{"formula": "amorphous indium gallium zinc oxide with an atomic ratio of In:Ga:Zn = 1:2:1", "case": "O atom (bonded to 2 Ga and 1 Zn; 2.87 Å from the defect) at interstitial H (charge -1; as a hydroxyl; nearest metals Zn at 2.5 Å, Zn at 2.5 Å, Zn at 2.5 Å, Ga at 3.2 Å and Ga at 3.2 Å)", "xc": "DFT (r2SCAN)", "remark": "not checked against measurements; a learned potential made the glass; metals trap two of the electrons, and in HSE06 such forms are almost never as stable as charge +1; includes a lasting rearrangement of the glass; without the cell's charged background, about 0.2 eV higher per unit of positive charge; with the core hole its sign may differ", "initial-state O 1s binding energy relative to the average for oxygen in the defect-free film [eV]": -0.14, "O 1s binding energy shift in the initial-state approximation, relative to the same atom without the defect [eV]": -0.14}
{"formula": "fifth transition state in the aqueous cleavage of the Si-N bond of Si(NH2)3-N(SiH3)2 (a cluster model of silicon nitride) by HF with H3O⁺", "case": "3 further explicit waters, etchant at 1 mol/L, its parts already together, associative path; at this point: 2 H transfers", "xc": "B3LYP-D4/C-PCM", "Si–N_LG distance (LG: leaving group) [Å]": 1.981, "imaginary-mode frequency ν_i (magnitude) [1/cm]": 899}